Computed values

Q: What does r2SCAN meta-GGA give for the (110) facet of Ag$_{3}$Ti$_{2}$ (space group P4/nmm) (slab thickness = 4.7 Å)?
A: The surface energy σ is 1.32 J/m^2.

Task: estimate the GGA-PBEsol result for the (010) surface of MgHg4Te5 (space group R3m) (4.6 Å film).
Answer: surface energy σ 0.18 J/m^2